DFT results

CuSe$_{2}$Br (P2$_{1}$/c, #14)
functional: hybrid DFT (HSE06)
calculated bandgap: 1.63 eV

TiV$_{3}$Te$_{8}$ (R$\bar{3}$m, #166)
functional: r2SCAN+rVV10
volume dependence of the magnetic moment, ∂ln m/∂ln V: 0.46
bulk modulus B: 26.0 GPa

Nb14WGa (P4/mmm)
functional: DFT (r2SCAN)
occupation n_4d per Nb atom: 4.2
occupied Nb 4d band centre relative to E$_{F}$: -1.78 eV
occupation n_5d per W atom: 4.9
occupied W 5d band centre relative to E$_{F}$: -2.05 eV
occupation n_4s per Ga atom: 1.1
occupied Ga 4s band centre relative to E$_{F}$: -7.11 eV

Li$_{2}$(BH$_{4}$)(NH$_{2}$) (R$\bar{3}$, #148)
functional: r2SCAN shifted to the HSE06 gap
threshold energy for direct absorption of 1 per micrometer: 5.71 eV
calculated absorption onset relative to the band gap: 0.06 eV
threshold energy for direct absorption of 10 per micrometer: 6.91 eV
linear absorption coefficient (direct transitions, 589 nm): 0.00 per μm
maximum theoretical PV efficiency for a 0.5-micrometer-thick absorber (direct absorption only): 0.0 %

Cs$_{2}$HgIBr$_{3}$ (P2$_{1}$/m, #11)
functional: r2SCAN+rVV10
occupation n_4p per Br atom: 5.7
occupied Br 4p band center relative to the valence band maximum: -1.17 eV

C$_{10}$H$_{8}$MnO$_{6}$ (C2/c, #15)
functional: r2SCAN+rVV10 shifted to the HSE06 gap
threshold energy for direct absorption of 1 per micrometer: 3.36 eV
calculated absorption onset relative to the band gap: 0.02 eV
threshold energy for direct absorption of 10 per micrometer: 3.38 eV
linear absorption coefficient (direct transitions, 589 nm): 0.00 per μm
maximum theoretical PV efficiency for a 0.5-micrometer-thick absorber (direct absorption only): 1.8 %

InGa$_{14}$Sn (Amm2, #38)
functional: DFT (r2SCAN)
In 5s partial density of states at the Fermi level per eV per In atom: 0.12
In 5p partial density of states at the Fermi level per eV per In atom: 0.26
Ga 4s partial density of states at the Fermi level per eV per Ga atom: 0.085
Ga 4p partial density of states at the Fermi level per eV per Ga atom: 0.26
Sn 5s partial density of states at the Fermi level per eV per Sn atom: 0.076
Sn 5p partial density of states at the Fermi level per eV per Sn atom: 0.29

V$_{5}$W$_{5}$Mo$_{2}$ (C2/m, #12)
functional: DFT (r2SCAN)
spectral extent of optical hyperbolicity: 0.00 eV
average interband ε₂ between 800 and 2500 nm: 41

Er$_{6}$Zn$_{23}$Ge (Fm$\bar{3}$m, #225)
functional: DFT (r2SCAN)
remark: metallic, and in good metals electrons carry most of the heat
ratio of bulk modulus to shear modulus: 1.88
longitudinal wave velocity: 4.19 km/s
transverse sound velocity: 2.34 km/s
Debye sound velocity v$_{D}$: 2.61 km/s
Debye temperature (Θ$_{D}$): 303 K
theoretical minimum κ$_{L}$: 0.76 W m-1 K-1

Ca5Zn2Sn (I4/mcm)
functional: DFT (r2SCAN)
free-carrier plasma frequency: 2.81 eV
root-mean-square Fermi velocity: 3.58 ×10⁵ m/s
ρ·λ: 23.7 ×10⁻¹⁶ Ω m²
ħω_p,min: 2.14 eV
plasma frequency along the direction where it is highest: 3.09 eV
resistivity–mean free path product along the best axis: 19.8 ×10⁻¹⁶ Ω m²

FeAs2O7 (C2)
functional: r2SCAN+U
volume: 12.2 Å^3/atom

C$_{7}$H$_{7}$ClN$_{4}$ (P2$_{1}$/c, #14)
functional: r2SCAN+rVV10
m$_{e}$* (5° from [10$\bar{1}$]): 4.9 m0
m$_{e}$* (13° from [101]): 10 m0
electron effective mass along [010]: 11 m0